DFT results

GGA-PBE predicts that Sn2TaSe6 (space group P-3m1) (in the unit cell of VSn2Se6) has an electronic density of states near the Fermi level (within about 0.2 eV) of 0.261 states/eV per atom.
GGA-PBEsol predicts that VTaTi2Si4 (space group Pmmm) (uniaxial strain ∥ [100]: +2.4%) has an electronic density of states near the Fermi level (within about 0.2 eV) of 0.600 states/eV per atom, a strain energy E_s of 3.861 meV/atom and an axial stress under uniaxial loading (tensile positive) of 3.843 GPa.
GGA-PBE gives MoHfC2 (space group R-3m) an electronic density of states near the Fermi level (within about 0.2 eV) of 0.325 states/eV per atom and a Fermi velocity averaged over the Fermi surface of 4.926 10⁵ m/s.
r²SCAN+rVV10 predicts that PtTaTe4 (space group P2/m) has an electronic density of states near the Fermi level (within about 0.2 eV) of 0.580 states/eV per atom.
r²SCAN+SOC gives Ta2WMoC4 (space group Amm2) (-3% biaxial strain in the (010) plane) an electronic density of states near the Fermi level (within about 0.2 eV) of 0.588 states/eV per atom.
WC gives Mn3Ir (space group P63/mmc) (+4.5% uniaxial strain along [1-100], other dimensions held) an electronic density of states near the Fermi level (within about 0.2 eV) of 1.125 states/eV per atom.
GGA-PBEsol gives MoZrSi2 (space group Pmm2) (in the unit cell of TiMoSi2) an electronic density of states near the Fermi level (within about 0.2 eV) of 0.399 states/eV per atom and a Fermi velocity averaged over the Fermi surface of 6.074 10⁵ m/s.
GGA-PBE predicts that Ru2NbTi (space group P4/mmm) (in the unit cell of TiMoRu2) has an electronic density of states near the Fermi level (within about 0.2 eV) of 0.846 states/eV per atom and a Fermi velocity averaged over the Fermi surface of 3.921 10⁵ m/s.
r²SCAN predicts that Pt3CoSi4 (space group Pm) (+1.5% (001) biaxial strain) has an electronic density of states near the Fermi level (within about 0.2 eV) of 0.256 states/eV per atom, a strain energy E_s of 6.593 meV/atom and an average in-plane stress (tensile positive) of 4.856 GPa.
GGA-PBE predicts that PbMg2P2 (space group P-4m2) has an electronic density of states near the Fermi level (within about 0.2 eV) of 0.428 states/eV per atom, a stiffness matrix element C11 of 84.25 GPa, a stiffness matrix element C12 of 41.85 GPa, a stiffness matrix element C13 of 34.08 GPa, a stiffness matrix element C33 of 115.5 GPa and a stiffness matrix element C44 of -2.10 GPa.
MS2 predicts that Au2GaAl3 (space group Pmmm) has an electronic density of states near the Fermi level (within about 0.2 eV) of 0.386 states/eV per atom.
GGA-PBEsol gives NbTi3Si3Ge (space group Pm) (+1% uniaxial strain along [100]) an electronic density of states near the Fermi level (within about 0.2 eV) of 0.591 states/eV per atom, a strain energy E_s of 0.609 meV/atom and an axial stress under uniaxial loading (tensile positive) of 1.230 GPa.
LDA gives WPb2 (space group P6222) (+2% biaxial strain in the (0001) plane) an electronic density of states near the Fermi level (within about 0.2 eV) of 0.691 states/eV per atom.
LDA predicts that Nb2S5 (space group Cmmm) has an electronic density of states near the Fermi level (within about 0.2 eV) of 0.571 states/eV per atom and a total-energy difference E − E_I4/mmm of -174.0 meV/atom.
BLYP predicts that MnZn (space group Pm-3m) has an electronic density of states near the Fermi level (within about 0.2 eV) of 0.622 states/eV per atom, a Fermi velocity averaged over the Fermi surface of 3.034 10⁵ m/s, a DOS spin polarization near E_F of -6.26 % and a largest local magnetic moment (spin contribution) of 3.029 μ_B. In the lab, Mn0.50Zn0.50 (alloy, β1, CsCl type, Pm-3m) shows an ordered moment of 3.4 μB (for Mn, canted, total Mn moment, neutron diffraction).
GGA-PBE gives PbGePBi (space group R3m) an electronic density of states near the Fermi level (within about 0.2 eV) of 0.391 states/eV per atom and a Fermi velocity averaged over the Fermi surface of 6.841 10⁵ m/s.
PW91 gives SnNi2Au (space group P-6m2) (in the unit cell of AuCu2Sn) an electronic density of states near the Fermi level (within about 0.2 eV) of 0.731 states/eV per atom and a Fermi velocity averaged over the Fermi surface of 3.474 10⁵ m/s.
GGA-PBEsol gives CuMnSeTe (space group R3m) (remark: not the ground state) an electronic density of states near the Fermi level (within about 0.2 eV) of 0.323 states/eV per atom, a Fermi velocity averaged over the Fermi surface of 6.113 10⁵ m/s, a DOS spin polarization near E_F of 44.68 % and a largest local magnetic moment (spin contribution) of 3.822 μ_B.
WC gives Na4CdTl3 (space group P-4m2) (remark: doubtful) an electronic density of states near the Fermi level (within about 0.2 eV) of 0.276 states/eV per atom.
GGA-PBEsol gives RuMnAs (space group P-62m) (-3% (0001) biaxial strain) an electronic density of states near the Fermi level (within about 0.2 eV) of 0.653 states/eV per atom, a DOS spin polarization near E_F of 8.05 %, a largest local magnetic moment (spin contribution) of 3.308 μ_B, a strain energy E_s of 25.56 meV/atom and an average in-plane stress (tensile positive) of -9.333 GPa.
GGA-PBEsol gives AlRhRu2 (space group P2/m) (P = 5 GPa) an electronic density of states near the Fermi level (within about 0.2 eV) of 1.006 states/eV per atom and a Fermi velocity averaged over the Fermi surface of 3.550 10⁵ m/s.
LDA predicts that TiZrSi2 (space group Pmc2_1) (uniaxial [001] strain of +2%, laterally clamped) has an electronic density of states near the Fermi level (within about 0.2 eV) of 0.326 states/eV per atom.
LDA gives TiNbO4 (space group Cmmm) an electronic density of states near the Fermi level (within about 0.2 eV) of 0.594 states/eV per atom.
GGA-PBE gives NbCrN2 (space group R-3m) an electronic density of states near the Fermi level (within about 0.2 eV) of 0.514 states/eV per atom, a Fermi velocity averaged over the Fermi surface of 4.803 10⁵ m/s, a DOS spin polarization near E_F of 3.23 % and a largest local magnetic moment (spin contribution) of 2.072 μ_B.